Calculated properties

GeSi2C2 (R3m) | LDA (VWN) | density of states within about 0.2 eV of the Fermi energy 0.122 states/eV per atom
CaRuO4 (I41/a) | r²SCAN (remark: not the ground state) | largest atomic spin magnetic moment 1.113 μB
YN2 (Fm-3m) | GGA-PBEsol | cell volume per atom 13.5 Å^3/atom
Ta4ReSe10 (Cm) | r2SCAN+D3(BJ) | ⟨d⟩ from the Re site to its 6 NNs 2.528 Å